Nb_6 on TiN(111):O, with O in all sites of the next N layer, adsorbed without reacting with the surface
functional: RPBE
remark: the same calculation in r2SCAN+rVV10 missed its lab check; a larger cell may hold a lower, longer shape; an idealized termination
energy of the heaped or upright form less the flat-lying form: -1.73 eV

a 4-atom Bi cluster on hydroxylated monoclinic HfO2(-111), with 2.3 terminal OH and 2.3 bridging OH per nm², unreacted with the surface
functional: PBEsol
remark: the same calculation in r2SCAN+rVV10 missed its lab check; the flat form isn't level
energy of the heaped or upright form less the flat-lying form: -0.99 eV

cluster of 6 manganese atoms on a bare (10-10)-oriented wurtzite ZnO substrate, adsorbed without reacting with the surface
functional: r2SCAN+rVV10
remark: this method missed its lab check; a larger cell may hold a lower, longer shape; the flat form isn't level
energy of the heaped or upright form less the flat-lying form: -0.02 eV

Mn6 cluster on defective freestanding 1L-MoS<sub>2</sub>, with 1 of every 16 top-face S atoms missing, adsorbed without reacting with the surface
functional: r2SCAN+rVV10
remark: this method missed its lab check; the program warned about an electronic state; its magnetic state differs between methods; the flat form isn't level
energy of the heaped or upright form less the flat-lying form: -0.60 eV

a 4-atom Mg cluster on 4H-SiC(0001), with one H on each top Si atom, unreacted with the surface
functional: rev-vdW-DF2
remark: the same calculation in r2SCAN+rVV10 missed its lab check; a larger cell may hold a lower, longer shape; the flat form may be barely stable, or a saddle
energy of the heaped or upright form less the flat-lying form: -0.30 eV

a 4-atom In cluster on monolayer MoSe2, unreacted with the surface
functional: PBEsol
remark: the same calculation in r2SCAN+rVV10 missed its lab check
energy of the heaped or upright form less the flat-lying form: 0.58 eV

a 5-atom Ta cluster on α-cristobalite SiO2(101) with 2.4 OSiMe3 and 2.4 OH per nm², unreacted with the surface
functional: PBEsol
remark: the same calculation in r2SCAN+rVV10 missed its lab check; may include a change of the surface itself; an atom lies within the surface; the two forms lie at unlike depths, so it's no preference of shape; rests on an intact structure that is metastable against reacting with the surface; the flat form isn't level
energy of the heaped or upright form less the flat-lying form: -2.54 eV

Pd5 cluster on Rh(111), adsorbed without reacting with the surface
functional: r2SCAN+rVV10
remark: this method missed its lab check; the program warned about an electronic state; the slab's magnetism may be an artefact
energy of the heaped or upright form less the flat-lying form: 1.07 eV

Mg_4 on clean Si(100)-p(2×2) with buckled dimers, adsorbed without reacting with the surface
functional: r2SCAN+rVV10
remark: this method missed its lab check; may include a change of the surface itself; an atom lies within the surface
energy of the heaped or upright form less the flat-lying form: 1.86 eV

a 4-atom Sn cluster on Pt(111), unreacted with the surface
functional: RPBE
remark: the same calculation in r2SCAN+rVV10 missed its lab check
energy of the heaped or upright form less the flat-lying form: 2.15 eV

Bi4 cluster on Al(111), adsorbed without reacting with the surface
functional: r2SCAN+rVV10
remark: this method missed its lab check
energy of the heaped or upright form less the flat-lying form: 0.67 eV

Sb_2 on single-layer MoTe<sub>2</sub>, adsorbed without reacting with the surface
functional: r2SCAN+rVV10
remark: this method missed its lab check
energy of the heaped or upright form less the flat-lying form: 0.08 eV